DFT results

When a pair of neutral Cl and Pd atoms in vacuum (lowest state found, a positive value means Pd is the positive end of the dipole) is calculated with scalar-relativistic r²SCAN, the permanent dipole moment (PDM) at R = 1.2 Å is 1.47 D, the permanent dipole moment (PDM) at R = 1.3 Å is 1.72 D, the permanent dipole moment (PDM) at R = 1.4 Å is 1.87 D, the permanent dipole moment (PDM) at R = 1.5 Å is 2.01 D, the permanent dipole moment (PDM) at R = 1.6 Å is 2.17 D and the permanent dipole moment (PDM) at R = 1.8 Å is 3.11 D.

We ran r²SCAN + one-dimensional multiphonon theory with HSE06 coupling on Rh on Al's site in α-Al2O3 (R-3c) (net spin 2 μB at charge +2 and 1 μB at charge +1) (remark: depends on where the coupling is taken; such values missed their lab check badly, and real capture can be far faster) and found that its direct NMP hole capture cross section, 300 K, charge state +1 is 5e-22 cm².

When an O vacancy in a stack of monoclinic HfO₂(010) sandwiched between W(110) electrodes (in m-HfO₂, 8.8 Å from the outermost atomic plane of the electrode at interface 2, coordinated by 3 Hf, 9.4×10¹³ cm⁻²) is calculated with LAK (remark: one site in one model; another charge is nearly as low), the q at E_F of the electrode is 0.00 e and the Bader charge transfer from defect to electrode, in electrons gained by the electrode is 0.00.

We ran rev-vdW-DF2 on BH₂OC(CH₃)(CHC(CH₃)(O)) on Mo(321) and found that its ΔZPVE on adsorption is -0.17 eV, its net charge of the adsorbed species by Bader analysis is -1.74 e, its adsorption-induced work function shift Δφ for a surface area of 1.11 nm² per adsorbate is -0.32 eV and its top harmonic vibrational frequency of the adsorbed species is 3082 1/cm.

We ran harmonic transition-state theory on r²SCAN+rVV10//rev-vdW-DF2 on Ti(NH₂)Cl₃(a) → Ti(NH₂)Cl₂(a) + Cl(a) on TiN(100)-N/Ti (remark: the same calculation in rev-vdW-DF2 missed its lab check on barriers) and found that its base-10 logarithm of the forward reaction rate constant in s⁻¹ at 200 °C is 0.2, its base-10 logarithm of the forward reaction rate constant in s⁻¹ at 300 °C is 2.5, its base-10 logarithm of the forward reaction rate constant in s⁻¹ at 400 °C is 4.1 and its log₁₀(k_−1/s⁻¹), reverse step, per site with θ = 1 for each reacting adsorbate, T = 300 °C is 10.8.

We ran rev-vdW-DF2 on the transition state for diffusion of Cl into the Al-terminated RuAl(100) surface (1.4 Cl atoms/nm², between its most stable site up to 2.15 Å deep and that 2.15 to 4.3 Å deep) (remark: the saddle leads to a state with a displaced host atom) and found that its max. host atom displacement is 1.52 angstrom and its host strain energy E_strain is 5.10 eV.

We ran rev-vdW-DF2 on the band of the Si-N stretch of N bonded to two C, Hf and Si (mixed with the skeletal bend at N bonded to two C, Hf and Si; symmetric Si-C stretch of CH3 bonded to Si; one mode per cell) at the reacting site after the step O-H* + SiMe2(NMe2)2 → O-SiMe2(NMe2)* + HNMe2 on hydroxylated m-HfO₂(-111) (2.3 terminal OH and 2.3 μ-OH per nm²) (computational cell 1.3 nm² in area) (remark: such values missed their lab check in r2SCAN+rVV10; the product may have lower forms) and found that its ω_harm is 583 1/cm.

We ran r2SCAN meta-GGA on an O atom (bonded to 2 In, 1 Ga and 1 Zn at 1.90 to 2.27 Å) (the higher in coupling of 2 such) in a-InGaZnO₄ cooled at a rate of 3 × 10¹² K/s (defect-free, melt-quenched sample 8) (remark: such values missed their lab check; a learned potential made the glass) and found that its ¹⁷O NMR quadrupolar coupling parameter C_Q is -1.41 MHz and its η (EFG) is 0.47.

When Al₂Y intermetallic (No. 227) (exactly stoichiometric) is calculated with PBEsol + transition-state theory with r²SCAN vibrations (remark: the same calculation in r2SCAN missed its lab check on diffusion in compounds; a lower path may exist), the activation energy for net-transport (non-tracer) diffusion of whole formula units at 300 °C is 2.57 eV, the log10 D of whole formula units (D in cm²/s, net transport, not tracer) at 100 °C is -36.3, the log10 D of whole formula units (D in cm²/s, net transport, not tracer) at 300 °C is -24.2 and the log10 D of whole formula units (D in cm²/s, net transport, not tracer) at 400 °C is -20.8.

When interstitial O in amorphous Ga-Zn-O with an Ga/Zn atomic ratio of 1/2 (at a site where it rests at charge 0 as a peroxide ion, with O bonded to Zn at 1.97 Å, Ga at 2.21 Å, Zn at 2.24 Å, and O bonded to Zn at 1.93 Å, Zn at 2.00 Å) is calculated with HISS (remark: a learned potential made the glass; not checked against measurements, and a related check on crystals missed; a single hole may be bound too weakly; one site in one model; includes a lasting rearrangement of the glass), the U_eff is -0.75 eV.

We ran transition-state theory on rev-vdW-DF2//r²SCAN+rVV10 on the etch step (*Ge)2SiCl2 → the surface without it + SiCl2(g) (SiCl2 leaving; once the site has reacted with 1 Cl2; Ge in place of three of the site's Si neighbours) on dimer-reconstructed Si(100)-(2×1) surface with each dimer atom capped by one Cl (periodic surface cell, 1.18 nm² in area) (remark: r2SCAN+rVV10 missed its lab check on barriers; includes the strain of a crowded layer; the products lie above the transition state; the saddle may be that of another motion) and found that its lg(k/s⁻¹) for passage over the barrier at 25 °C is 3.5, its lg(k/s⁻¹) for passage over the barrier at 250 °C is 8.2 and its lg(k/s⁻¹) for passage over the barrier at 600 °C is 10.7.

We ran HSE06 hybrid DFT on N-decorated O vacancy near the interface of amorphous Al₂O₃ on amorphous InGaZnO₄ (1.2 Å deep in a-Al₂O₃, measured from interface 1) (remark: one site in one model) and found that its total spin moment in charge state +4 is 1 μ_B, its closest-neighbor bond length of the N atom, to O, charge state +4 is 1.13 angstrom, its IAO partial charge on N (charge state +4) is 0.16 e and its Hirshfeld spin moment of the N atom carrying the most spin, charge state +4 is 0.49 μ_B.

When the reaction HfCp(NMe2)3 → C11H22HfN3* + H* (by C-H scission; HfCp(NMe2)3 = (cyclopentadienyl)tris(dimethylamido)hafnium) at a full inhibitor layer of butyl(dimethylamino)dimethylsilane (bound by SiMe2(nBu)(NMe2) → SiC8H20N* + ½ H2; 1.3 per nm²) on bare Cu(111) surface (in-plane cell area 1.48 nm², pressure of the gas 10 Pa) is calculated with transition-state theory on r²SCAN+rVV10 (remark: not checked against measurements; a product has no bond to the surface, and might desorb; assumes that the H is carried off; with estimated vibrations), the log10 of the site-normalised net rate (s⁻¹) at 150 °C, parallel reactions not considered is -5.5, the log10 of the site-normalised net rate (s⁻¹) at 250 °C, parallel reactions not considered is -5.0 and the log10 of the site-normalised net rate (s⁻¹) at 350 °C, parallel reactions not considered is -4.6.

We ran ωB97M-V//ωB97X-D3(BJ) on gaseous i-C3F7I (name: heptafluoro-2-iodopropane) (remark: not checked against measurements) and found that its vertical electron affinity is 0.22 eV, its adiabatic electron affinity (AEA) is 1.78 eV and its anion VDE is 3.25 eV.

When a free-standing (001) film of 2 cation layers cut from polar orthorhombic (Pca21) Hf0.5Zr0.5O2 (polar axis c, Hf and Zr in alternate planes, with 1 × (OH⁻ added on the positive face and H⁺ added on the negative face) per 26 Å² cell) is calculated with LDA on r²SCAN+rVV10 geometries (remark: not checked against measurements; it may have no barrier to the lower form; sensitive to the arrangement of H; only metastable), the ΔE_vac (P+ surface minus P− surface) is 0.43 eV.

We ran ωB97M-V//ωB97X-D3(BJ) on the gas-phase dissociation RuHCl3⁺ (rearranged) → RuHCl2 + Cl⁺ (remark: not checked against measurements; a ground state's spin is unsure) and found that its energy of dissociation at 0 K is 6.05 eV.

When the etch step (*O)3SiH + HF(g) + NH3(g) → (*O)3SiF + H2(g) + NH3(g) (HF replacing H, with NH3 as the proton's relay) on α-cristobalite SiO2(101) with 4.9 Si-H per nm² (simulation box with 1.63 nm² in-plane area) is calculated with r²SCAN+rVV10 (remark: the saddle covers only a later part of the step), the ΔZPE‡ (relative to the adsorbed state) is 0.05 eV and the ΔZPE (separated reactants → TS) is 0.19 eV.

We ran rev-vdW-DF2 on fluorine loss from adsorbed SiCl₂F (SiCl₂F* → SiCl₂* + F*) on the Ni/Si-terminated NiSi(010) slab with bulk axes b < a < c (remark: not checked against measurements) and found that its reaction energy E_rxn, non-interacting separate adsorbates is -0.60 eV.

When HfO₂ in the antipolar Pbca structure, dual-substituted on the cation sublattice with 6.25% Sc and 6.25% Nb (no applied stress, one SQS realization with cell contents Hf₂₈Sc₂Nb₂O₆₄) is calculated with r²SCAN+rVV10, the average Bader charge of Sc is 2.14 e, the average Bader charge of Hf is 2.73 e, the average Bader charge of Nb is 2.89 e and the average Bader charge of O is -1.35 e.

When a C atom (bonded to O and Co, and to 3 Ru of the surface; one of 2 alike) of intact adsorbed CoCp(CO)2 on Ru(0001) surface with a 1/4 ML p(2×2) oxygen adlayer in hcp hollow sites (surface concentration Γ = 0.99 nm⁻²) is calculated with r²SCAN on r²SCAN+rVV10 geometries, the Bader charge on C in the ground state is 0.48 e, the Bader charge of C with the core hole (hole charge included) is -0.22 e and the ΔN_Bader of the adsorbate (core-hole state minus ground state, overestimates charge transfer) is 1.10.

When a vacancy of Al next to a vacancy of N in wurtzite AlN (P63mc) (charge -2) is calculated with r2SCAN meta-GGA (remark: such values missed their lab check), the initial-state E_B(defective) − E_B(pristine) for N 1s, averaged over 2 atoms 2.6 Å from the defect center is -2.48 eV, the initial-state ΔBE(N 1s) vs. defect-free crystal (single atom at r = 2.7 Å from defect center) is -2.26 eV, the initial-state ΔBE(N 1s) vs. defect-free crystal (single atom at r = 2.9 Å from defect center) is -0.80 eV, the initial-state E_B(defective) − E_B(pristine) for N 1s, averaged over 2 atoms 3.2 Å from the defect center is -0.62 eV and the initial-state E_B(defective) − E_B(pristine) for N 1s, averaged over 2 atoms 3.6 Å from the defect center is -0.53 eV.

We ran LAK on r²SCAN geometries on an O atom (bonded to 4 In; 3.16 Å from the defect) at an O vacancy holding one H (charge +1; as H on metal; the missing O was bonded to 3 In and 1 Zn; nearest metals In at 2.0 Å, In at 2.2 Å, Zn at 2.2 Å, In at 2.7 Å and In at 3.5 Å) in amorphous In-Ga-Zn oxide (In:Ga:Zn = 5:1:3) (remark: such values missed their lab check; a learned potential made the glass; the sign means little, as η is near 1) and found that its ¹⁷O NMR quadrupolar coupling parameter C_Q is -1.26 MHz.

We ran scalar-relativistic Hartree-Fock on a pair of neutral Be and Ga atoms in vacuum (lowest electronic state found, relative to the separated-atom limit) (remark: not checked against measurements) and found that its interaction energy at a separation of 1.4 Å is 6.410 eV, its interaction energy at a separation of 1.5 Å is 4.333 eV, its interaction energy at a separation of 1.6 Å is 2.878 eV, its interaction energy at a separation of 1.8 Å is 1.272 eV, its interaction energy at a separation of 2 Å is 0.346 eV and its interaction energy at a separation of 2.2 Å is -0.066 eV.

We ran BEEF-vdW on rev-vdW-DF2 geometries on an ordered monolayer of the carboxylic acid C7H6O2 (R-COOH → RCOO* + H*, R = phenyl, H* on a surface anion) on pristine (-111) facet of monoclinic-phase ZrO₂ (remark: not checked against measurements; a small difference, which magnifies errors) and found that its reaction energy per additional molecule as coverage goes from 2.25 to 4.51 nm⁻² (negative if favourable) is -1.5 eV.